Simulation summary

Task: estimate the PBEsol result for trigonal AgAl3Ti2 in P3m1.
Answer: bulk modulus 105 GPa

Task: estimate the PBE0 result for trigonal AlH6LiRb2 in P-3m1.
Answer: calculated bandgap energy 4.3 eV

Task: estimate the r2SCAN+SOC result for orthorhombic As4GaIn4P in Imm2 (-2.4% uniaxial strain along [010]).
Answer: atomic volume 26 Å³/atom

Q: What does HISS give for WMoAl10 in P312?
A: The atomic volume is 15 Å³/atom.